Computed values

## tetragonal CdZn₅Mg₂Se₈ (P4̄2m), middle pair
r2SCAN+D4 results
energy change ΔE on forming the pair from isolated defects: -0.044 eV

## rhombohedral CoSi₃₁ (R3), close pair
PET-OMat-S (machine-learned potential) results
energy change ΔE on forming the pair from isolated defects: 0.602 eV

## triclinic Bi₈CdAg₃S₁₅ (P1), middle pair
r2SCAN+SOC results
remark: doubtful: it includes the strain energy of another functional's geometry
energy change ΔE on forming the pair from isolated defects: 0.705 eV

## Mg7InCu2Ga2 (I222), close pair
PET-OMat-S (machine-learned potential) results
energy change ΔE on forming the pair from isolated defects: 0.154 eV

## triclinic Zn₂Cu₄Si₂TeSe₇ (P1), far pair
MACE-MPA-0 (machine-learned potential) results
energy change ΔE on forming the pair from isolated defects: -0.036 eV

## triclinic InNi₃RuSi₇ (P1), close pair
HSE06 results
remark: doubtful: it includes the strain energy of another functional's geometry
energy change ΔE on forming the pair from isolated defects: -0.220 eV

## Pb4Hf2Ti2SeO11 (P1), far pair
r2SCAN results
remark: doubtful: the reference from which the result counts may be unsound
energy change ΔE on forming the pair from isolated defects: 0.391 eV

## triclinic Al₁₉MgMo₄ (P1), middle pair
HSE06 results
remark: doubtful: it includes the strain energy of another functional's geometry
energy change ΔE on forming the pair from isolated defects: 0.195 eV

## Cd9Al2Zn13O24 (Cm), close pair
r2SCAN results
remark: doubtful: the reference from which the result counts may be unsound
energy change ΔE on forming the pair from isolated defects: 0.852 eV

## triclinic Mg₄Si₄SeO₁₁ (P1), middle pair
HSE06 results
remark: doubtful
energy change ΔE on forming the pair from isolated defects: -4.269 eV

## orthorhombic HgAl₅Nb₆Hf₃ (Cmmm), close pair
r2SCAN+SOC results
remark: doubtful: it includes the strain energy of another functional's geometry
energy change ΔE on forming the pair from isolated defects: -0.003 eV

## tetragonal Ga₂Ag₄LaCa₅ (I4mm), far pair
PBEsol results
remark: doubtful
energy change ΔE on forming the pair from isolated defects: -0.267 eV

## Fe8Al7Pt (I4/mmm), close pair
PBEsol results
remark: doubtful: the cells may differ in a second way, such as a distortion that only some of them made, so their differences needn't come from the stated change
energy change ΔE on forming the pair from isolated defects: 0.168 eV

## monoclinic Ga₉In₂Zn₁₀Cu₃La₆ (P2), close pair
r2SCAN results
remark: doubtful
energy change ΔE on forming the pair from isolated defects: 0.106 eV

## triclinic PbIn₇O₁₂ (P1), middle pair
r2SCAN results
remark: doubtful: the reference from which the result counts may be unsound
energy change ΔE on forming the pair from isolated defects: -0.479 eV

## Sr3Ca5LuAs6 (P31m), middle pair
HSE06 results
remark: doubtful: it includes the strain energy of another functional's geometry
energy change ΔE on forming the pair from isolated defects: 0.070 eV

## rhombohedral Ba₉K₉Sb₈Te (R3m), close pair
PBEsol results
remark: doubtful
energy change ΔE on forming the pair from isolated defects: 0.139 eV

## monoclinic Cr₁₅Sb (Cm), middle pair
MS0 results
remark: doubtful: it includes the strain energy of another functional's geometry
energy change ΔE on forming the pair from isolated defects: -0.162 eV

## monoclinic Ag₁₀Pd₇Cu (Cm), middle pair
r2SCAN results
remark: doubtful: the reference from which the result counts may be unsound
energy change ΔE on forming the pair from isolated defects: 0.070 eV

## Co16Ni2P9 (P1), far pair
PET-OMat-S (machine-learned potential) results
remark: doubtful
energy change ΔE on forming the pair from isolated defects: 0.003 eV

## Cu10Sn5Te13I2 (P1), far pair
LDA results
remark: doubtful: it includes the strain energy of another functional's geometry
energy change ΔE on forming the pair from isolated defects: -0.067 eV

## triclinic Mg₄B₁₅Ge (P1), close pair
r2SCAN+rVV10 results
remark: doubtful
energy change ΔE on forming the pair from isolated defects: -0.968 eV

## cubic Al₇Rh₈Sb (Fd3̄m), far pair
HSE06 results
remark: doubtful: it includes the strain energy of another functional's geometry
energy change ΔE on forming the pair from isolated defects: -0.130 eV

## orthorhombic Rh₇MoNb₈ (Fmmm), close pair
HSE06 results
remark: doubtful: it includes the strain energy of another functional's geometry
energy change ΔE on forming the pair from isolated defects: -0.346 eV

## monoclinic Au₂Zn₁₃Cd₃Se₁₂Te₆ (Cm), middle pair
N12 results
remark: doubtful: it includes the strain energy of another functional's geometry
energy change ΔE on forming the pair from isolated defects: -0.162 eV

## Y9Cu2Pd22Au3 (P1), far pair
SG4 results
remark: doubtful: it includes the strain energy of another functional's geometry
energy change ΔE on forming the pair from isolated defects: 0.034 eV

## trigonal Cd₇MgSe₄Te₄ (P3m1), far pair
HSE06 results
remark: doubtful: the cells may differ in a second way, such as a distortion that only some of them made, so their differences needn't come from the stated change
energy change ΔE on forming the pair from isolated defects: -0.207 eV

## Sr6Ga9Al13Zn2 (P1), close pair
HSE06 results
remark: doubtful: it includes the strain energy of another functional's geometry
energy change ΔE on forming the pair from isolated defects: -0.040 eV

## orthorhombic PdCu₇Sr₈ (Pmm2), middle pair
CHGNet 0.3.0 (machine-learned potential) results
energy change ΔE on forming the pair from isolated defects: 0.036 eV

## WSi7GeC7 (Cm), close pair
SevenNet-0 (machine-learned potential) results
remark: doubtful: the cells may differ in a second way, such as a distortion that only some of them made, so their differences needn't come from the stated change
energy change ΔE on forming the pair from isolated defects: -0.461 eV

## triclinic PtPd₈Te₆ (P1), far pair
HISS results
remark: doubtful: it includes the strain energy of another functional's geometry
energy change ΔE on forming the pair from isolated defects: 0.122 eV

## trigonal Ga₄BiTi₇N₄ (P3̄m1), far pair
OFR2 results
remark: doubtful: it includes the strain energy of another functional's geometry
energy change ΔE on forming the pair from isolated defects: -0.005 eV